(112̄2) trigonal MgAs₂O₆ surface (space group P3̄1m) by PBEsol -> surface energy γ 1.1 J/m2
cubic Sr₅Cu₆O₈ (strontium copper oxide) (space group Im3̄m), (411)-oriented surface by r2SCAN (remark: perhaps lowered by a distortion) -> surface energy γ 0.9 J/m2
Co20B7 (space group I4), (103) surface by r2SCAN -> surface energy γ 2.7 J/m2
CdCN2 (space group I-42d), (310) surface by r2SCAN -> surface energy γ 0.5 J/m2